Task: estimate the DFT-r2SCAN result for Ag diffusion by exchange with a vacancy in WC (No. 187) (on C's site, paired with a vacancy of C).
Answer: QTAIM (Bader) net atomic charge of Ag at the saddle point -0.39 e, local magnetic moment on Ag in the transition state 0.0 μ_B, saddle-point relaxation volume 16.0 Å^3, minimum Ag-C distance at the transition state 2.10 Å and minimum Ag-W distance at the transition state 2.30 Å

Task: estimate the r²SCAN+rVV10 result for (Sr, Zr)-codoped w-GaN with Sr on 25% and Zr on 25% of cation sites (stress-free, one quasi-random Ga24Sr12Zr12N48 cell, single domain).
Answer: clamped-ion piezoelectric stress constant e33 -0.72 C m⁻², internal-strain term of e33 2.33 C m⁻² and clamped-ion C33 294 GPa

Q: What does HSE06 on r²SCAN geometries give for an In atom (bonded to 6 O; 3.50 Å from the defect) at interstitial H (charge +1; as a hydroxyl; nearest metals Zn at 2.4 Å, Zn at 2.4 Å, In at 2.7 Å, In at 3.4 Å and Ga at 3.5 Å) in amorphous oxide with a metal composition of In:Ga:Zn = 2:2:1 (remark: such values missed their lab check, which had only other elements; a learned potential made the glass)?
A: The ¹¹⁵In nuclear quadrupole coupling constant (C_Q) is -284 MHz.

Task: estimate the PBEsol on rescaled r²SCAN geometries result for one bromine atom captured by a single vacancy in Mo (No. 229) (vacancies in equilibrium, under 1 bar of Br2, if no compound forms) (remark: not checked against measurements).
Answer: base-10 logarithm of the solid solubility of bromine at 100 °C in atoms per matrix atom -40.3, base-10 logarithm of the solid solubility of bromine at 400 °C in atoms per matrix atom -24.0 and base-10 logarithm of the solid solubility of bromine at 800 °C in atoms per matrix atom -16.4

Q: What does ωB97M-V//ωB97X-D3(BJ) give for the gas-phase dissociation AlPhCl⁺ → AlPh + Cl⁺ (remark: not checked against measurements)?
A: The ΔE of dissociation at 0 K is 9.80 eV.

Task: estimate the r²SCAN-D4/SMD//B3LYP-D4 result for the aqueous cleavage of the Si-Si bond of SiHF2-SiH3 (a cluster model of silicon) by HF2⁻ (3 further explicit waters, etchant at 1 mol/L, associative path) (remark: this method missed its lab check; in ωB97M-V/SMD it lies below a neighboring minimum, so is no barrier from that side).
Answer: Gibbs free energy of the fourth transition state (2 H transfers) relative to the separated reactants at 25 °C 2.9 kJ/mol

Q: What does transition-state theory on r²SCAN+rVV10 give for the reaction [C4H10O3Si]H* + MoO2Cl2 → [C4H10O3Si]MoOCl2(OH)* at a full inhibitor layer of butyltrihydroxysilane (bound by Si(nBu)(OH)3 → SiC4H11O3* + ½ H2; 5.6 per nm²), less one molecule per cell, on clean TiN(100) surface (1.78 nm² cell, gas at 10 Pa) (remark: not checked against measurements; from a constrained structure, not a true saddle; the product can fall back, so it assumes a further step that takes 1 s; the rate leaves out the wait in a deeper state, so may be far too fast; the top may be a constrained point on the way into the layer; with estimated vibrations)?
A: The common logarithm of the net per-site reaction rate in s⁻¹ at 250 °C, competition from other reactions ignored is 3.5, the common logarithm of the net per-site reaction rate in s⁻¹ at 400 °C, competition from other reactions ignored is 0.5 and the common logarithm of the net per-site reaction rate in s⁻¹ at 550 °C, competition from other reactions ignored is -2.2.

Task: estimate the rev-vdW-DF2 result for SiI3N(C(CH3)(NCH3))(CH3)* on CoSi(100) (Co/Si termination) (remark: a lower, chelated state may have been missed; some starts fell apart, so it may be short-lived).
Answer: adsorption-induced change in zero-point energy 0.01 eV, sum of net atomic Bader charges over the adsorbate -0.58 e, ΔΦ_ads at an area of 1.56 nm² per adsorbate -0.69 eV and top harmonic vibrational frequency of the adsorbed species 3054 cm⁻¹